DFT results

formula  symmetry  theory  shear modulus [GPa]  elastic modulus (E) [GPa]
orthorhombic RuTcV4  Cmmm  r2SCAN  116  302